According to ωB97X-D3(BJ), the activated complex through which TaF₅ and BBr₃ exchange ligands in the gas phase to form TaBrF₄ and BBr₂F (singlet path) has a length of the developing boron–fluorine bond of 2.05 Å and a Mayer bond order of the incipient B···F bond of 0.24. At the ωB97X-D3(BJ) level, the reactant complex (RC) for the ligand-exchange reaction HfH₃F + BH₃ → HfH₄ + BH₂F in the gas phase (singlet) shows a B–F separation for the bond created by the reaction of 3.61 Å and a B-F MBO (bond formed on reaction) of 0.00.